PET-OMat-S (machine-learned potential) run on (110) CuNi2Co surface (P4/mmm, No. 123), film 3.5 angstroms in thickness finished: surface formation energy = 2.23 J/m2
r2SCAN+D3(BJ)-ATM run on (100) SnAg3 surface (I4/mmm, No. 139), film 6.3 angstroms in thickness finished: surface formation energy = 1.02 J/m2
MACE-MPA-0 (machine-learned potential) run on (100) PtCeSi surface (I41md, No. 109), film 8.1 angstroms in thickness finished: surface formation energy = 1.24 J/m2
DFT-LDA run on (110) PtIrSc2 surface (P4/mmm, No. 123), film 4.5 angstroms in thickness (remark: doubtful: it includes the strain energy of another functional's geometry) finished: surface formation energy = 1.82 J/m2